First-principles data

- amorphous Ga-Zn oxide (Ga:Zn = 2:1), O atom (bonded to 2 Ga and 1 Zn; 3.57 Å from the defect) at interstitial H (charge +1; as a hydroxyl; nearest metals Ga at 2.3 Å, Ga at 2.4 Å, Ga at 2.6 Å, Ga at 3.3 Å and Ga at 3.3 Å): HSE06 on r2SCAN geometries (remark: such values missed their lab check; a learned potential made the glass) ¹⁷O quadrupole coupling C_Q (eQV_zz/h) 5.29 MHz
- interstitial hydrogen near the Si$_4$O$_5$N$_2$/Si(001) heterointerface, 0.0 Å into the amorphous Si4O5N2 from interface 1, bonded to 1 Si at charge +1, bonded to 1 Si at charge -1, Fermi level at the VBM of Si, against H2 molecules: r²SCAN (remark: one site in one model; includes a wider rearrangement of the stack; its rebonding leaves an atom further out short of a bond; not checked against measurements) E$_{form}$(q = 0) 0.23 eV
- gaseous C6HF5, name: pentafluorobenzene: G0W0@ωB97X-D3(BJ)//ωB97X-D3(BJ) (remark: not checked against measurements) BE of occupied level 16 (levels counted from the highest, degeneracies grouped) 20.3 eV, BE of occupied level 17 (levels counted from the highest, degeneracies grouped) 22.1 eV, BE of occupied level 18 (levels counted from the highest, degeneracies grouped) 22.3 eV, BE of occupied level 19 (levels counted from the highest, degeneracies grouped) 25.1 eV, BE of occupied level 20 (levels counted from the highest, degeneracies grouped) 28.3 eV, BE of occupied level 21 (levels counted from the highest, degeneracies grouped) 38.9 eV
- O vacancy near the amorphous Al$_2$O$_3$/amorphous SiO$_2$ interface, 5.2 Å into the amorphous Al2O3 from interface 1, total charge 0, reaction: among the atoms of the O vacancy + H2, a step that breaks Al-O, Al-H, Al-H, Al-O, Al-H and Al-O and forms Al-O, Al-O, Al-O and Al-H: RPBE + transition-state theory with a kT/h prefactor (remark: one path at one site in one model; a more direct path may be much lower; more than one step, with one saddle converged; not checked against measurements) log10(k$_f$/s⁻¹) with zero-point energy correction at 125 °C 0.6, log10(k$_f$/s⁻¹) with zero-point energy correction at 400 °C 5.8
- gaseous Ge(NMe2)4, name: tetrakis(dimethylamino)germane: binary-encounter-Bethe (BEB) theory on G0W0 levels//ωB97X-D3(BJ) (remark: not checked against measurements) total cross section for ionization by electron impact at 50 eV 36.5 Å², total cross section for ionization by electron impact at 70 eV 38.5 Å², total cross section for ionization by electron impact at 100 eV 37.3 Å², total cross section for ionization by electron impact at 200 eV 29.3 Å², total cross section for ionization by electron impact at 500 eV 17.1 Å², total cross section for ionization by electron impact at 1000 eV 10.3 Å²
- the gas-phase protolysis Ta(CH3)2(NH2)Cl2 + NH3 → Ta(CH3)(NH2)2Cl2 + CH4: PBE0-D3(BJ)//ωB97X-D3(BJ) (remark: the same calculation in ωB97M-V missed its lab check on activation energies) enthalpy of activation at 298 K (singlet pathway, from separated reactants) 44.3 kJ mol⁻¹
- HfSiO4 [I41/amd], Pb on Si's site: DD-RSH-CAM (remark: spin-orbit coupling matters here, and is left out) (−2/0) transition level above the valence band 5.58 eV, (−2/0) transition level below the conduction band 3.31 eV
- SiOₓ glass (x = 1.75, simulated as Si$_{40}$O$_{70}$), reaction Si-Si + HCl → Si-Cl + H-Si of one molecule with one Si-Si bond, at one 2.3 Å bond picked for a low product, with the attacked Si bonded to 3 O and 1 Si, and the leaving Si to 3 O and 1 Si at angles of 110°, 110° and 111° to the bond, with the molecule beside it, before it reacts: r2SCAN+rVV10 (remark: the glass is a bond-switching model) distance of the leaving Si from the Si under attack 2.29 angstrom, r(Si_attacked–Cl_molecule) 4.49 angstrom, d(Cl_molecule–H_transferred) 1.29 angstrom, interatomic distance between the departing Si and the migrating H 3.24 angstrom
- zinc-blende SiGe, Si vacancy defect next to H in an interstitial position ($\mathrm{Vac_{Si}}$–$\mathrm{H_{i}}$), an ordered alloy, net spin 0 μB at charge +1 and 1 μB at charge 0: r²SCAN (remark: the carrier changes its orbital on the way; one charge would lose its carrier to a band; such barriers missed their lab check, and real ones can be far lower) Marcus barrier for conduction-band electron capture by the +1 charge state 1.92 eV, classical hole capture barrier at charge 0 from the configuration coordinate diagram 0.04 eV, Marcus activation energy for hole capture by the defect in charge state 0 0.03 eV
- interstitial H near the pseudomorphic In$_{0.5}$Ga$_{0.5}$As/InP(001) interface, 8.9 Å into the In0.5Ga0.5As from interface 1, bonded to 1 As at charge +1, bonded to 1 Ga at charge -1: TASK (remark: one site in one model; a metastable level in HSE06; the same calculation in HSE06 missed its lab check) trap energy E$_T$ − E$_V$ for the 0/-1 transition, with respect to the In$_{0.5}$Ga$_{0.5}$As valence band 0.31 eV
- clean Ir(111) surface, band of the in-plane vibration of H bonded to three Ir (the 2nd highest in wavenumber of 3 such; one mode per cell) at the reacting site after the step SiH3* → SiH2* + H* (earlier: SiH4 dissociates at its bond to H), 1.0 nm² cell: PBEsol (remark: such values missed their lab check in r2SCAN+rVV10; one H had left the Si atom beforehand, which the equation doesn't show; the product may have lower forms) harmonic frequency 510 cm-1
- c-diindium trioxide, Al incorporated on the In sublattice next to Si incorporated on the In sublattice ($\mathrm{Al_{In}}$–$\mathrm{Si_{In}}$), charge +1, C1 symmetry, local vibrational mode: the 5th highest of 8 found about its light atoms, mostly of atoms other than the defect's Si and Al: r²SCAN (remark: its lab check passed, but had no case like this; the structure may be metastable in r2SCAN; the defect has a further local mode, which wasn't calculated) harmonic vibrational frequency 688 cm-1, harmonic wavenumber for ²⁸Si → ³⁰Si isotopic substitution at the Si atom of the defect 687 cm-1, harmonic LVM frequency with one ¹⁶O located 1.84 Å from the defect Al replaced by ¹⁸O 667 cm-1